Simulation summary

formula; space group; system; method; remark; result
InGa3Al2P6; Cm; +1.6% biaxial strain in the (100) plane; PBE; -; "hole eff. mass (directional harmonic avg.) 0.241 m0; elastic strain energy 5.562 meV per atom; mean in-plane stress σ∥ (positive = tensile) 2.563 GPa"
SiGe5N8; I-4; -; PBE; doubtful; hole eff. mass (directional harmonic avg.) 1.492 m0
O5SnW; Pm, No. 6; -3.6% [001] uniaxial strain, lateral dimensions fixed; PBEsol; doubtful: the gap is so narrow that the bands may be inverted; hole eff. mass (directional harmonic avg.) 2.131 m0
Ga3Al3As5Sb; Cm; -1% biaxial strain in the (001) plane; r2SCAN; -; "hole eff. mass (directional harmonic avg.) 0.201 m0; elastic strain energy 2.528 meV per atom; mean in-plane stress σ∥ (positive = tensile) -1.672 GPa"
AlGa3O6; Cm, No. 8; +4.5% [100]/[010] shear strain; PBE; doubtful; hole eff. mass (directional harmonic avg.) 3.422 m0
O9Pb3SnTi2; P4mm, No. 99; -; PBEsol; -; hole eff. mass (directional harmonic avg.) 0.574 m0
Mg2P4SiSn; I-4, No. 82; -; PBEsol; -; hole eff. mass (directional harmonic avg.) 0.387 m0
Sr2ZrSnO6; I4/m; -; LDA; doubtful; hole eff. mass (directional harmonic avg.) 2.422 m0